First-principles data

With LAK + Landauer transport, we obtain for silicon at the symmetric [$\bar{1}$11] tilt boundary Σ7 (321) of bcc tungsten (W-site substitution, solute areal density 1.06 nm⁻²) (remark: the same calculation in r2SCAN missed its lab check on pure metals' clean boundaries; may not be converged) an added area-specific resistance vs. the undoped boundary of 0.24 fΩ m², a resistance–area product (RA) of 1.61 fΩ m², a mean electron reflection probability of 54.0 % and a Landauer conductance per unit cross-sectional area of 0.3343 ×10¹⁵ S/m².
With PBEsol + Landauer transport, we obtain for Co at the Σ17 (410) symmetric tilt grain boundary about [001] in fcc Cu (Cu-site substitution, solute areal density 1.26 nm⁻²) (remark: the same calculation in r2SCAN missed its lab check on pure metals' clean boundaries; the functionals differ widely on the added resistance; what a magnetic solute adds depends strongly on the functional; may not be converged) an added area-specific resistance vs. the undoped boundary of 0.089 fΩ m², a resistance–area product (RA) of 0.217 fΩ m², a mean electron reflection probability of 19.8 % and a Landauer conductance per unit cross-sectional area of 0.9125 ×10¹⁵ S/m².